Within HSE06, trigonal SrPb$_{2}$Te$_{3}$ (P$\bar{3}$m1) is found to have an E$_{onset}$ (α = 10 μm⁻¹) of 2.313 eV, a reflectivity at 589 nm of 40.44 %, a n(589 nm) of 4.489, an extinction coefficient κ (λ = 589 nm) of 0.127, a n(193 nm) of 0.850 and an extinction coefficient κ (λ = 193 nm) of 1.439. monoclinic ordered LuTa$_{0.5}$Nb$_{0.5}$O$_{4}$ (P2) (same cell size and shape as Gd$_{2}$TaNbO$_{8}$) was studied in r2SCAN, where its E$_{onset}$ (α = 10 μm⁻¹) equals 4.607 eV, its reflectivity at 589 nm equals 14.74 %, its n(589 nm) equals 2.246, its extinction coefficient κ (λ = 589 nm) equals 0.000, its n(193 nm) equals 2.247 and its extinction coefficient κ (λ = 193 nm) equals 1.014. Within HSE06, monoclinic CuNbO$_{3}$ (P2$_{1}$/c) (+1% isotropic strain within the (001) plane) is found to have an E$_{onset}$ (α = 10 μm⁻¹) of 2.276 eV, a reflectivity at 589 nm of 29.52 %, a n(589 nm) of 3.375, an extinction coefficient κ (λ = 589 nm) of 0.111, a n(193 nm) of 2.608 and an extinction coefficient κ (λ = 193 nm) of 1.205. Within DD-RSH-CAM, Cd2GeO4 (I4/mmm) is found to have an E$_{onset}$ (α = 10 μm⁻¹) of 4.353 eV, a reflectivity at 589 nm of 11.20 %, a n(589 nm) of 2.006, an extinction coefficient κ (λ = 589 nm) of 0.000, a n(193 nm) of 2.145 and an extinction coefficient κ (λ = 193 nm) of 0.617. Within DD-RSH-CAM, tetragonal ordered Hf$_{0.25}$Zr$_{0.75}$O$_{2}$ (I$\bar{4}$2m) (+1.5% equibiaxial strain in (100), other strain components zero) is found to have an E$_{onset}$ (α = 10 μm⁻¹) of 6.921 eV, a reflectivity at 589 nm of 12.24 %, a n(589 nm) of 2.076, an extinction coefficient κ (λ = 589 nm) of 0.000, a n(193 nm) of 2.551 and an extinction coefficient κ (λ = 193 nm) of 0.000. Within r2SCAN, cubic Mg$_{2}$Ge (uniaxial strain ∥ [001]: +1%) is found to have an E$_{onset}$ (α = 10 μm⁻¹) of 2.203 eV, a reflectivity at 589 nm of 45.24 %, a n(589 nm) of 5.099, an extinction coefficient κ (λ = 589 nm) of 0.214, a n(193 nm) of 0.580 and an extinction coefficient κ (λ = 193 nm) of 2.221. Measurements on unstrained Mg2Ge (Fm-3m) find a refractive index of 3.9 (at 550 nm, approximate value). rhombohedral Cd$_{2}$Pb$_{3}$S$_{3}$Se$_{2}$ (R$\bar{3}$m) was studied in mTASK, where its E$_{onset}$ (α = 10 μm⁻¹) equals 2.700 eV, its reflectivity at 589 nm equals 29.93 %, its n(589 nm) equals 3.415, its extinction coefficient κ (λ = 589 nm) equals 0.024, its n(193 nm) equals 1.113 and its extinction coefficient κ (λ = 193 nm) equals 2.081. Within r2SCAN, monoclinic Na$_{2}$Se$_{5}$ (C2/m) (shear strain of +2.25% between the [001] and [010] directions) is found to have an E$_{onset}$ (α = 10 μm⁻¹) of 1.526 eV, a reflectivity at 589 nm of 44.22 %, a n(589 nm) of 4.211, an extinction coefficient κ (λ = 589 nm) of 1.745, a n(193 nm) of 1.641 and an extinction coefficient κ (λ = 193 nm) of 1.130.